DFT results

MoF<sub>4</sub>(ads) → MoF<sub>3</sub>(ads) + F(ads) on Si-terminated Mo<sub>3</sub>Si(110) by rev-vdW-DF2 -> Mo-F distance in the transition state (breaking bond) 3.04 Å, magnitude of the transition state's imaginary frequency (rigid slab) 63 cm-1, net Bader charge on the adsorbate in the transition state -2.07 e, zero-point correction to the forward barrier -0.01 eV
dissociation of adsorbed Mo(NH<sub>2</sub>)F<sub>5</sub> into adsorbed Mo(NH<sub>2</sub>)F<sub>4</sub> and F on Mo/N-terminated β-Mo<sub>2</sub>N(001) by rev-vdW-DF2 -> Mo-F distance in the transition state (breaking bond) 2.45 Å, magnitude of the transition state's imaginary frequency (rigid slab) 218 cm-1, net Bader charge on the adsorbate in the transition state -1.59 e, zero-point correction to the forward barrier -0.02 eV
MoOF<sub>2</sub>* → MoOF* + F* on Mo(110) by rev-vdW-DF2 -> Mo-F distance in the transition state (breaking bond) 2.51 Å, magnitude of the transition state's imaginary frequency (rigid slab) 143 cm-1, net Bader charge on the adsorbate in the transition state -1.44 e, zero-point correction to the forward barrier -0.02 eV
surface reaction MoF<sub>5</sub>(a) → MoF<sub>4</sub>(a) + F(a) on the Si termination of hexagonal MoSi<sub>2</sub>(10-11) by rev-vdW-DF2 (remark: the surface itself rearranges; it probably has a faster way to split; further bonds break past the saddle) -> Mo-F distance in the transition state (breaking bond) 2.54 Å, magnitude of the transition state's imaginary frequency (rigid slab) 145 cm-1, net Bader charge on the adsorbate in the transition state -2.46 e, zero-point correction to the forward barrier -0.01 eV